DFT results

According to PBEsol on HSE06 geometries, Si_Hf-Ti_Hf in o-hafnia (No. 29) (q = +1, S = 1/2, approximately C1 symmetry) (remark: a lower, rearranged state exists; the electron may be partly the host's own) has a net spin on all the Hf atoms of -0.01 electrons, a net spin on all the O atoms of 1.02 electrons, a net spin on all the Si atoms of -0.01 electrons and a net spin on all the Ti atoms of 0.00 electrons.